Simulation summary

Zr on the Ga site (ZrGa) in GaAs (gallium arsenide) (q = 0, S = 1/2, point group approx. D2) was studied in hybrid DFT (HSE06), where its net spin on all the As atoms equals 0.13 electrons, its net spin on all the Ga atoms equals 0.13 electrons and its net spin on all the Zr atoms equals 0.74 electrons.